According to r²SCAN, BaFe2C2 [I4/mmm] (+3% biaxial strain in the (001) plane, other dimensions held) has a lowest ω<sub>opt</sub>(Γ) (< 0 if imaginary) of 79.83 cm^-1.

At the HSE level, Mg<sub>4</sub>Pd<sub>3</sub>In [P4/mmm] shows a lowest ω<sub>opt</sub>(Γ) (< 0 if imaginary) of 63.32 cm^-1.

According to rVV10, InAlTe<sub>2</sub> [Cm] has a lowest ω<sub>opt</sub>(Γ) (< 0 if imaginary) of 24.96 cm^-1.

At the GGA-PBEsol level, B19 WIr [Pmma] shows a lowest ω<sub>opt</sub>(Γ) (< 0 if imaginary) of 101.1 cm^-1.